a-Al<sub>2</sub>O<sub>3</sub> (7.2 OH/nm²), reaction O-H* + Hf(MeCp)2Me2 → O-Hf(MeCp)2Me* + CH4 (Hf(MeCp)2Me2 = dimethylbis(methylcyclopentadienyl)hafnium), 2.22 nm² cell by optB88-vdW//r2SCAN+rVV10 (remark: r2SCAN+rVV10 missed its lab check on barriers; includes a surface proton's move; one patch of a glass that a learned potential made; the slab has a lower form) -> E<sub>a</sub> from the adsorbed state 0.28 eV
amorphous SiO<sub>2</sub> terminated with free OH groups at 1.4 per nm², etch step (*O)2SiF2 + Cl2(g) → (*O)SiClF2 + *OCl (Cl2 breaking the Si-O back bond; once the site has reacted with 1 HF), at the Si that starts bonded to F at 1.58, F at 1.58, O at 1.59 and O at 1.60 Å, whose 1.59 Å bond breaks, 1.45 nm² cell by RPBE//r2SCAN+rVV10 (remark: r2SCAN+rVV10 missed its lab check on barriers; a lower path may exist; one patch of a glass that a learned potential made; one site of one small amorphous model; the surface is metastable, as it has a lower form) -> energy barrier from the adsorbed reactants to the transition state 2.70 eV, energy of the transition state with respect to the infinitely separated reactants 2.87 eV, reverse activation barrier 1.56 eV, overall energy barrier (largest rise from any state to a later one) 2.87 eV
a-HfO<sub>2</sub> (6.7 OH/nm²), reaction O-H* + Hf(OtBu)4 → O-Hf(OtBu)3* + tBuOH (Hf(OtBu)4 = tetrakis(tert-butoxo)hafnium) at a full inhibitor layer of acetylacetone (enol) (bound by Hacac + OH* → C5H7O2* + H2O; 3.3 per nm²), 1.19 nm² cell by optB88-vdW//r2SCAN+rVV10 (remark: not checked against measurements; crowded by its periodic images; from a constrained structure, not a true saddle; one patch of a glass that a learned potential made) -> E<sub>a</sub> from the adsorbed state 4.47 eV
clean Si(001)-2×1, reaction SnH4(g) → SnH3* + H* (dissociative adsorption) at neighbouring atoms of two dimers in one row (bare Ge and bare Ge), 2.36 nm² cell by rev-vdW-DF2//r2SCAN+rVV10 (remark: r2SCAN+rVV10 missed its lab check on barriers; a barrierless path may exist; a state with two lone dangling bonds may have a lower, spin-polarized form) -> activation barrier from the adsorbed state 0.19 eV, E<sub>TS</sub> − E(separated reactants) -0.30 eV, barrier for the reverse reaction 1.10 eV